DFT results

We ran SevenNet-l3i5 (machine-learned potential) on Ba2ScTaO6 (P4/mmm) and found that its ΔHf is -3.13 eV per atom.